Computed values

r2SCAN predicts that rhombohedral ScIn2GaO6 [R3] ((0001)-plane biaxial strain: +2%, cell clamped out of plane) has a calculated band gap of 2.41 eV.
LDA gives monoclinic AlGeSiO6 [P2] (ε_biax = +1.6% in the (001) plane) a lattice constant a of 5.283 Å, a lattice constant b of 6.015 Å, a lattice constant c of 5.154 Å, a density of 2.594 g/cm³, a mean distance to the nearest neighbour of 1.666 Å and a shortest distance from Ge to its first shell of neighbours of 1.727 Å.